Computed values

[r2SCAN+rVV10] amorphous carbon hydrogenated to 36 at.% H (model composition C₉₆H₅₄), reaction C-C + HBr → C-Br + H-C of one molecule with one C-C bond, at one 1.58 Å bond picked for a low transition state, with the attacked C bonded to 1 H and 2 C, and the leaving C to 4 C at angles of 91°, 113° and 133° to the bond, at the transition state (remark: the glass is a bond-switching model; the highest of 2 saddles): partial charge of the attacked carbon from Bader analysis = -0.11 e, QTAIM charge of the leaving C atom = -0.01 e, AIM charge on the bromine atom from the reactant molecule = -0.46 e, q_Bader(transferred H) = 0.28 e